Simulation summary

With transition-state theory on r2SCAN+rVV10, we obtain for the reaction O-H* + Mo(PhEt)2 → O-Mo(PhEt)(PhEt·H)* (Mo(PhEt)2 = bis(ethylbenzene)molybdenum) at a full inhibitor layer of (dimethylamino)trimethylsilane (bound by SiMe3(NMe2) + H* → SiC3H9* + C2H7N; 2.8 per nm²), less one molecule per cell, on amorphous SiO2 with 4.1×10¹⁴ OH/cm² (1.45 nm² periodic slab, gas held at 10 Pa) (remark: not checked against measurements; a spectator ligand has slipped on or left its metal; from a constrained structure, not a true saddle; one patch of a glass that a learned potential made; the slab has a lower form; with estimated vibrations) a Arrhenius activation energy of the reaction from the adsorbed state (250 °C) of 2.50 eV, a log10 of the prefactor of the reaction from the adsorbed state in s⁻¹ (250 °C) of 12.7, a log10 of the rate constant of the reaction from the adsorbed state in s⁻¹ (250 °C) of -11.3, a log10 of the reverse rate constant in s⁻¹ (250 °C) of -2.5 and a log10 of the reaction probability per collision (250 °C) of -22.5.

Calculations on the reaction N-H* + HfCl4 → N-HfCl3* + HCl at a full inhibitor layer of 2,2,6,6-tetramethyl-3,5-heptanedione (enol) (bound by Hthd + NH2* → C11H19O2* + NH3; 1.7 per nm²), less one molecule per cell, on amorphous Si3N4 surface with 4.3 NH2 nm⁻² and 4.3 NH nm⁻² (1.16 nm² periodic slab, gas held at 10 Pa) with transition-state theory on optB88-vdW//r2SCAN+rVV10 (remark: not checked against measurements; its edge-sharing tetrahedra may be unusually reactive; one patch of a glass that a learned potential made; the reference layer relaxed to a lower form; the slab has a lower form; with estimated vibrations) yield a Arrhenius activation energy of the reaction from the adsorbed state (250 °C) of 1.18 eV, a log10 of the rate constant of the reaction from the adsorbed state in s⁻¹ (250 °C) of 1.7, a log10 of the reverse rate constant in s⁻¹ (250 °C) of 10.0, a Arrhenius activation energy of desorption of the gaseous product (250 °C) of 0.43 eV, a log10 of the rate constant of desorption of the gaseous product in s⁻¹ (250 °C) of 11.6 and a log10 of the reaction probability per collision (250 °C) of 0.0.

With transition-state theory on r2SCAN+rVV10, we obtain for the reaction HfCp(NMe2)3 → C11H22HfN3* + H* (by C-H scission; HfCp(NMe2)3 = (cyclopentadienyl)tris(dimethylamido)hafnium) at a full inhibitor layer of C6H6 (bound by C6H6 → C6H6*; 2.5 per nm²), less one molecule per cell, on bare ruthenium(0001) (1.57 nm² periodic slab, gas held at 10 Pa) (remark: not checked against measurements; an unconfirmed saddle; the inhibitors move aside, over an unknown barrier; with estimated vibrations) a Arrhenius activation energy of the reaction from the adsorbed state (250 °C) of 0.69 eV, a log10 of the prefactor of the reaction from the adsorbed state in s⁻¹ (250 °C) of 13.1, a log10 of the rate constant of the reaction from the adsorbed state in s⁻¹ (250 °C) of 6.4, a log10 of the reverse rate constant in s⁻¹ (250 °C) of 4.9 and a log10 of the reaction probability per collision (250 °C) of -1.6.